Calculated properties

| formula | case | functional | remark | result |
|---|---|---|---|---|
| 4H-SiC | selenium atom occupying a carbon lattice site, 4H polytype, charge 0, on the C site with 4 Si at 1.88 to 1.90 Å, atom: Si with 3 C at 1.86 Å, 1 Se at 2.47 Å and 3 Si at 2.50 to 2.51 Å, 2.5 Å from the defect | DFT-r2SCAN | - | ground-state partial charge on silicon from Bader analysis 1.98 e; Bader charge difference Δq of Si (defective minus pristine crystal) -0.76 e |
| Si(100)-(2×1), with one H on each dimer atom | surface Si atom (bonded to H and 2 Si, and to N of the adsorbate; 0.1 Å above the adsorbate-free surface's top heavy atom; one of 2 alike) beside reacted NO (inserted into a surface Si-Si bond), coverage 0.85 per nm² | r2SCAN on r2SCAN+rVV10 geometries | other products may be lower | Bader effective charge of silicon in the ground state 1.30 e; Bader atomic charge q(Si) in the core-hole final state, hole charge counted 0.30 e |
| adsorbate-free CoSi2(111) cut to expose an intact Si-Co-Si sandwich layer | surface Si atom (bonded to 4 Co and 2 Si, and to P of the adsorbate; 1.5 Å below the adsorbate-free surface's top heavy atom) beside reacted PCl3 (split into P (on Co and Si), 2 × Cl (on Si) and Cl (on Co and Si)), adsorption density 0.91 nm⁻² | r2SCAN on r2SCAN+rVV10 geometries | other products may be lower | Bader effective charge of silicon in the ground state 0.71 e; Bader atomic charge q(Si) in the core-hole final state, hole charge counted -0.39 e |
| bare NiSi(010), in the setting Pnma, whose b is the shortest axis | Si atom (bonded to 3 C and N; one of 2 alike) of intact adsorbed SiMe3(NHSiMe3), coverage 0.44 per nm² | r2SCAN on r2SCAN+rVV10 geometries | the thin slab distorts; the surface is metastable, as it has a lower form; at best metastable, as a reacted form is lower | Bader effective charge of silicon in the ground state 2.81 e; Bader atomic charge q(Si) in the core-hole final state, hole charge counted 2.00 e; adsorbate's uptake of Bader electrons in response to core ionisation (overstates the charge transfer) 0.32; peak-to-peak variation of the initial-state silicon 2p3/2 shift among like atoms 0.07 eV |